According to r²SCAN+rVV10, TaNiGa (F-43m) has a ρ of 11.20 g/cm3, an energy relative to competing phases of -9 meV atom⁻¹ and a cohesive energy (E_coh) of 5.82 eV per atom.
According to r2SCAN meta-GGA, cubic Cs2AgScCl6 (cesium silver scandium chloride) (Fm-3m) has a volume per atom of 29 Å³ per atom.
According to r2SCAN meta-GGA, Sr2GeTcO6 (P21/c) has a calculated smallest direct gap of 0.98 eV.
According to r²SCAN+rVV10, orthorhombic Cs2ZnSiS4 (Imm2) has a magnetization M of 0.0 μB/atom.